DFT results

## alumina (Pm), Cl-on-O substitution (Cl_O) (site 8 of 9), 1 in 18
SevenNet-l3i5 (machine-learned potential) results
ΔE_sub: 4.52 eV

## Ti3NiPt3Bi4 (Cm)
SevenNet-0+D3(BJ) (machine-learned potential) results
volume per atom: 21.7 Å3/atom

## BaRh4Sn6 (I-42m)
LDA results
computed E_gap: 0.00 eV

## Sr2RuRhGe2 (P-4m2)
MS-PBEl results
density of states within about 0.4 eV of the Fermi energy: 0.514 states/eV per atom

## V5InBC (Imm2)
MACE-MPA-0 (machine-learned potential) results
bulk modulus: 173 GPa

## CsHSe, (100) film, about 10 Å thick (on the ordered crystal's own axes)
PBEsol+D3(BJ) results
VBM depth below vacuum: 3.82 eV

## chalcopyrite CdGeAs2 (I-42d), Te substituting for Cd, 1 in 8
r²SCAN results
ΔE_sub: 2.15 eV

## NiAu4Cu3 (Pmmm), neutral Cu-on-Ni antisite, 32-atom cell
r²SCAN results
density of states within about 0.4 eV of the Fermi energy: 0.392 states/eV per atom

## MnCu2Ga (P4/mmm), In-on-Ga substitution (In_Ga), 1 in 8
SevenNet-l3i5 (machine-learned potential) results
ΔE_sub: 0.71 eV

## TiMo7 (R-3m), neutral Ti antisite on the Mo site (Ti_Mo) (site 2 of 3), 32-atom cell, Ti-rich
r²SCAN results
E_f: -0.40 eV

## (11-20) HCoO2 surface (R-3m), 11.4 Å film
HISS results
remark: doubtful: it includes the strain energy of another functional's geometry
surface energy γ: 1.74 J/m2

## La2Pt2Si3Ge (Amm2)
PET-MAD-S 1.6 (machine-learned potential) results
isotropic shear modulus μ (Hill approximation): 46.27 GPa
Hill Young's modulus E_H: 119.5 GPa
highest zone-center phonon frequency of the computed cell: 328.7 cm^-1
LaPtGe2–LaPtSi2 mixing energy (Cmcm endmembers as reference): -18.81 meV atom⁻¹
Poisson's ratio ν_H in the Hill approximation: 0.291
longitudinal acoustic velocity (polycrystalline average): 4.283 km s⁻¹

## SrPdSb (P-6m2)
optB86b-vdW results
density of states within about 0.2 eV of the Fermi energy: 0.536 states/eV per atom
mean carrier speed at the Fermi energy: 5.696 10⁵ m/s

## CaAuZnGa2 (Imm2), neutral Au antisite on the Ga site (Au_Ga) (4-fold site), 25-atom cell, from the pure elements
HSE06 results
remark: doubtful: it includes the strain energy of another functional's geometry
E_f: 0.12 eV

## (110) RuIrCu surface (P4/nmm), 7.6 Å film
HSE06 results
density of states within about 0.2 eV of the Fermi energy: 0.598 states/eV per atom

## beta-BiFeO3 (Pnma), (001) surface, 8.1 Å film
PBEsol results
remark: not the ground state
density of states within about 0.2 eV of the Fermi energy: 0.394 states/eV per atom
spin polarization near E_F: -81.47 %
maximum local spin moment: 3.452 μB